Computed values

crystal, space group, system, theory, remark, result
amorphous InGaZnO₄ with a low mass density of 5.53 g cm⁻³, -, "O atom (neighbours Ga at 1.81 Å (which has 4 O), Ga at 1.88 Å (4 O), In at 2.18 Å (4 O); 3.3 Å from the defect) at an O vacancy holding one H (charge 0; as H on metal; the missing O was bonded to 2 In and 1 Zn; nearest metals In at 1.9 Å, In at 2.3 Å, Zn at 2.4 Å, In at 3.2 Å and Zn at 3.3 Å)", r2SCAN, not checked against measurements; a learned potential made the glass; this form is never the stable one in HSE06, ¹⁷O Fermi contact term -58.4 MHz; ¹⁷O hyperfine coupling Axx (smallest-magnitude principal value) -51.7 MHz; principal ¹⁷O hyperfine coupling constant of intermediate magnitude -51.8 MHz; ¹⁷O hyperfine coupling Azz (largest-magnitude principal value) -71.7 MHz
Cu, Fm-3m, "cleavage through a sheet of As on Cu sites in the (111) plane, 4.52 As per nm² or 1 per 4 primitive cells of the plane, neutral cell, cut between atomic planes 2.06 Å apart, with As on the relaxed surface after cleaving", r2SCAN, -, QTAIM atomic charge q(As) -0.39 e; minimum As-Cu distance 2.542 angstrom; z(As) − z(topmost host atom) 0.28 angstrom
polar orthorhombic (Pca21) Hf0.5Zr0.5O2 with Gd on 6.25% of the cation sites and compensating vacancies on 1.56% of the O sites, -, "(111) film at 0% biaxial strain, one quasi-random Hf15Zr15Gd2O63 cell, single domain, axis 1 the long one and 3 along the polarization as counted from fluorite", r2SCAN+rVV10, not checked against measurements, "substrate-clamped piezoelectric constant d33,f in the out-of-plane direction -2.37 pm/V"
"dehydrated a-SiO₂ (strained, exposed Si sites, 1.4 free OH nm⁻²)", -, "Si atom (in C6H15O3Si; bonded to 3 O, and to O of the surface) of reacted Si(OEt)4 (split into C6H15O3Si (on O) and C2H5O (on Si)), at a coverage of 0.69/nm²", r2SCAN ΔSCF on r2SCAN+rVV10 geometries, "its lab check passed, but had no case like this; one small patch, and a learned potential made the glass; the surface is metastable, as it has a lower form; other products may be lower", "Si 2p3/2 core-level binding energy (CLBE, from the surface's pre-adsorption vacuum level, aligned to one measured peak) 108.24 eV; Si 2p3/2 binding energy shift relative to the substrate peak -0.57 eV; initial-state contribution to the Si 2p3/2 core-level shift relative to the substrate peak -0.56 eV; final-state contribution to the Si 2p3/2 core-level shift relative to the substrate peak -0.01 eV"
nonpolar orthorhombic Pbcn polymorph of Hf₀.₅Zr₀.₅O₂ at cation fractions of 3.12% Al and 3.12% Ta, -, "relaxed lattice parameters and positions (zero stress), one Hf₁₅Zr₁₅AlTaO₆₄ SQS, no configurational averaging", HSE06 on r2SCAN+rVV10 geometries, not checked against measurements, theoretical bandgap energy (counting any defect levels) 5.78 eV
(101̄5)[12̄10] symmetrical tilt boundary in hexagonal close-packed hafnium, -, -, LAK + Landauer transport, the same calculation in r2SCAN missed its lab check, area-normalized resistance 2.85 fΩ m²; 1 − T̄ (T̄ = mean electron transmission probability) 61.0 %; Landauer conductance per unit area 0.2142 ×10¹⁵ S/m²
AlFI* → AlF* + I* on Al/Ni-terminated NiAl(110), -, -, RPBE//rev-vdW-DF2, this method puts whole depositions too far uphill, reaction energy with each species adsorbed separately 0.07 eV
Cu₂O(100) with 5.6 bridging OH/nm² (model of native copper oxide), -, "reaction HfCp(NMe2)3 → Hf(C5H5)(NMe2)2* + NMe2* (with further changes of bonds; HfCp(NMe2)3 = (cyclopentadienyl)tris(dimethylamido)hafnium), A = 1.43 nm² per cell", rev-vdW-DF2//r2SCAN+rVV10, r2SCAN+rVV10 missed its lab check on barriers; a lower path may exist, activation energy from the adsorbed state 0.75 eV; apparent barrier (transition state vs. separated reactants) -0.21 eV
gas-phase dissociative ionization e⁻ + SnMe3(SMe) → SnMe3 + SMe⁺ + 2 e⁻, -, -, PBE0-D3(BJ)//ωB97X-D3(BJ), not checked against measurements, 0 K thermochemical threshold energy 12.14 eV
the gas-phase dissociative ionization e⁻ + NbI5 → NbI4 + I⁺ + 2 e⁻, -, -, PBE0-D3(BJ)//ωB97X-D3(BJ), "not checked against measurements; includes a large, rough spin-orbit shift", 0 K thermochemical threshold energy 11.79 eV
"Na adatom on freestanding pristine h-BN monolayer, biaxially stretched by 6%", -, -, RPBE on r2SCAN+rVV10 geometries, the same calculation in r2SCAN+rVV10 missed its lab check, E_sheet + E_free atom − E_sheet+atom at the most stable site -0.02 eV; transition-state energy for penetration relative to the free atom 7.22 eV
baddeleyite (zirconia), -, "tungsten dopant on a zirconium site, net spin moment: 0 μB for charge +2, 1 μB for charge +1", HISS, -, configuration-coordinate difference ΔQ between the q = +2 and q = +1 equilibrium geometries 1.42 amu^½ Å; maximum atomic displacement between charge states +2 and +1 0.13 angstrom